GLLB-SC predicts that a two-dimensional crystal of MoS₃Se₃W₂ (in-plane strain: +2%, biaxial) has a hole mass (harmonic mean over directions) of 1.813 m_e.